Calculated properties

Crystal  Symmetry  Case  Theory  Average volume per atom [Å³ per atom]
Mo2WTaSe8  P-6m2  +3% biaxial strain in the (0001) plane  r2SCAN+rVV10  22